First-principles data

When C on O's site with added H near the interface of amorphous HfO2 on amorphous InGaZn4O7 (3.7 Å into the amorphous InGaZn4O7 from interface 1) is calculated with HSE06 (remark: one site in one model; a nearby site is lower; a lower state of another sort isn't counted; includes a wider rearrangement of the stack; the passivant doesn't stay bonded at the defect; an unsure charge correction; not checked against measurements), the H dissociation energy to interstitial H 5.8 Å into a-InGaZn4O7, EF at the VBM of a-InGaZn4O7 is 0.69 eV.

When Ge on Si's site near the interface of HfO2/SiO2 on Si(001) (1.2 Å into the amorphous SiO2 from interface 2, the first interface of SiO2 with HfO2, at a site bonded to 4 O) is calculated with HISS (remark: one site in one model; includes a wider rearrangement of the stack; the same calculation in HSE06 missed its lab check), the trap energy ET − EV for the 0/-2 transition, referenced to the Si valence band is 1.00 eV.

We ran rev-vdW-DF2 on the band of the bend of OH bonded to three Al (the highest in wavenumber of 4 such; 2 modes per cell) at the reacting site after the step O-H* + SiMe3(NMe2) → O-SiMe3* + HNMe2 on hydroxyl-covered α-Al2O3(1-102) with terminal OH at 4.1/nm² and bridge-bonded OH at 4.1/nm² (1.2 nm² supercell) (remark: not checked against measurements; the product may have lower forms) and found that its integrated IR absorption intensity per cell, polarised along the surface normal is 5.9 km/mol.

When a nitrogen atom occupying an oxygen lattice site in argutite (GeO2) (M_tot = 0 μ_B at q = +5, M_tot = 1 μ_B at q = +4, metastable state at q = +4) is calculated with DD-r2SCAN (remark: it has rearranged away from the named sites; the same atoms are lower as another defect; an unsure charge correction), the (5+/4+) transition level above the valence band is 3.09 eV and the (5+/4+) transition level below the conduction band is 1.91 eV.

When an ordered monolayer of the phosphonic acid C6H2F5O3P (R-PO(OH)2 → RPO3H* + ½ H2, R = pentafluorophenyl) on bare Cu(100) is calculated with optB88-vdW on rev-vdW-DF2 geometries (remark: this kind of calculation missed its lab check), the grafting density σ with minimum energy per molecule (σ = 2.63, 3.16 or 3.94) is 3.94 molecules/nm².

We ran RPBE//rev-vdW-DF2 on CH3C(O)2CHC(CH)O adsorbed on Rh(100) (remark: the same calculation in rev-vdW-DF2 missed its lab check) and found that its formation energy referenced to gas-phase CH4, H2O and H2 is 8.18 eV.

When a fluorine atom occupying an oxygen lattice site adjacent to an aluminum atom occupying a zirconium lattice site in ordered Hf0.5Zr0.5O2 [Pc] (polar orthorhombic phase, Hf and Zr in alternate (001) planes, charge +1, spin 1/2, on the O site with 2 Hf and 1 Zr at a mean 2.11 Å, about C1 symmetry, nucleus: Hf with 7 O at 2.02 to 2.30 Å, 2.3 Å from the atom with the most spin) is calculated with DD-PBE0 on HSE06 geometries (remark: a lower, rearranged state exists), the spin density integrated over the atom's Voronoi cell is -0.006 electrons.

We ran r2SCAN+rVV10 on r2SCAN geometries on cleavage through a sheet of S on Si sites in the (111) plane of CoSi2 [Fm-3m] (fluorite-type structure, 2.05 S per nm² or 1 per 4 primitive cells of the plane, neutral cell, cut between atomic planes 1.53 Å apart, with Si outermost on both sides) (remark: not checked against measurements) and found that its change in work of separation per S solute atom vs. the undoped crystal, without surface relaxation is -1.86 eV, its rigid-block cohesive strength estimated at the separation of maximum traction in r2SCAN is 27.5 GPa and its peak traction change Δσ_max/σ_max,0 relative to the pure crystal (estimated at the r²SCAN peak opening) is -13.5 %.

When the aqueous cleavage of the Si-Si bond of SiH2(NH2)-SiH3 (a cluster model of silicon-rich nitride) by F⁻ (3 further explicit waters, etchant at 1 mol/L, associative path) is calculated with r2SCAN-D4/SMD//B3LYP-D4 (remark: this method missed its lab check), the ΔGRC relative to isolated reactants (T = 25 °C) is 29.0 kJ mol⁻¹, the Gibbs free energy of the first transition state (Si-F bond formation) relative to the separated reactants at 25 °C is 45.6 kJ mol⁻¹, the Gibbs free energy of the first intermediate (adduct) relative to the separated reactants at 25 °C is 32.5 kJ mol⁻¹, the ΔG of TS2 vs. separated reactants (H transfer, 25 °C) is 40.3 kJ mol⁻¹, the relative Gibbs energy of the adduct INT2 (25 °C, separated reactants as zero) is 30.7 kJ mol⁻¹ and the TS3 free energy referenced to the free reactants (Si-O bond making, 25 °C) is 61.2 kJ mol⁻¹.

We ran HSE06-D3(BJ) on r2SCAN+rVV10 geometries on a parallel bilayer of GaSe-type AlS on GaS in AbbA AbbA stacking (atomic planes listed from the bottom, A/B/C for anions, layers strained to share one in-plane unit cell) (remark: not checked against measurements; sensitive to the layer spacing, which this method didn't relax) and found that its relative stacking energy (AbbA BccB set to zero) is 83.58 meV per unit cell.

When a Zn atom (bonded to 4 O; 2.41 Å from the defect) at an O vacancy holding two H (charge +2; as one H on metal and a hydroxyl; the missing O was bonded to 2 In and 2 Zn; nearest metals In at 2.1 Å, Zn at 2.1 Å, Zn at 2.4 Å, In at 2.8 Å and Zn at 3.0 Å) in amorphous In-Zn mixed oxide with a molar In-to-Zn ratio of 1:2 is calculated with LAK on r2SCAN geometries (remark: such values missed their lab check; a learned potential made the glass; the sign means little, as η is near 1), the C_Q(⁶⁷Zn) is -20.7 MHz.

When the reaction N-Ta(NtBu)(NEt2)2* + N2H4 → N-Ta(NtBu)(NEt2)(NHNH2)* + HNEt2 (co-reactant's ligand exchange; following N-H* + Ta(NtBu)(NEt2)3 → N-Ta(NtBu)(NEt2)2* + HNEt2; the grafted Ta is bonded to one NH of the surface) on β-Si3N4(0001) with 6.0 NH2 and 6.0 NH per nm² (1.50 nm² cell) is calculated with r2SCAN+rVV10 (remark: this method missed its lab check on barriers; a higher saddle may lie on the way; includes a rearrangement after desorption), the overall energy barrier including desorption (largest rise from any state to a subsequent one) is 0.96 eV.